DFT results

With r²SCAN, we obtain for ordered CaHf0.5Ti0.5Sb2 (space group No. 10) a calculated density of 6.054 g/cm3, an avg. NN distance rNN of 2.934 Å, a lattice parameter a of 7.203 Å, a b-axis length of 4.155 Å, a c lattice constant of 7.657 Å and a lattice angle β of the conventional cell of 108.2 deg.
Calculations on PtW (space group No. 2) with PET-OMat-S (machine-learned potential) yield a bulk modulus K of 273 GPa.
With GFN1-xTB (tight binding), we obtain for ordered AlP0.75As0.25 (space group No. 156) (remark: without LO-TO splitting) a highest optical phonon frequency at Γ of 422 1/cm.
With HSE06, we obtain for NPt6Zn2 (space group No. 123) a calculated bandgap energy of 0.00 eV.
Calculations on CrGa2Se4 (space group P-3m1) (on the lattice of CrGa2S4) with PBEsol yield a magnetic moment of 0.50 μB/atom.
With HSE06, we obtain for Ag2Br2Cl2Hg (space group No. 5) a calculated Eg^dir of 2.551 eV.
With r²SCAN, we obtain for Ag2S3TeTiZn (space group No. 8) (remark: without LO-TO splitting) a highest optical phonon frequency at Γ of 402 1/cm.
With PBEsol, we obtain for InScAu2Si2 (space group P-6m2) a calculated bandgap energy of 0.00 eV.
Calculations on BiSbSeTe2 (space group No. 10) (ε_[010] = +0.75%, uniaxial) with HSE06+D3(BJ) yield an atomic volume of 29.7 Å³ per atom.
Calculations on AgBaC2 (space group No. 123) with OFR2 (remark: doubtful) yield a ⟨vF⟩ of 2.378 10⁵ m/s.
Calculations on InMg2SrZn (space group No. 107) with r²SCAN yield an electronic density of states near the Fermi level (within about 0.2 eV) of 0.594 states/eV per atom, an isotropically averaged Drude plasma energy of 5.998 eV, a free-carrier plasma energy in the ab plane of 5.978 eV, an intraband plasma frequency ωp (E ∥ c) of 6.036 eV, a directionally averaged resistivity–mean free path product of 10.72 10⁻¹⁶ Ω m² and a basal-plane ρλ of 10.24 10⁻¹⁶ Ω m².
Calculations on Mo3Ta (space group No. 129) with EAM (force field) yield an atomic volume of 16.1 Å³ per atom.
Calculations on W2TiMoTe8 (space group Pmm2) with r2SCAN+rVV10 yield an electronic density of states near the Fermi level (within about 0.4 eV) of 0.408 states/eV per atom.
With SCAN, we obtain for K2Te (space group Fm-3m) (+4.5% uniaxial strain along [001], other dimensions held) an elastic strain energy of 4.621 meV atom⁻¹ and an axial stress under uniaxial loading (tensile positive) of 1.080 GPa.
With HSE06, we obtain for Cd2AlNO2 (space group Cmc21) a calculated Eg^dir of 1.999 eV.
Calculations on Ca2Cu2PAs (space group P-6m2) (-1.6% uniaxial strain along [1-100]) with PBEsol (remark: without LO-TO splitting) yield a highest optical phonon frequency at Γ of 297 1/cm.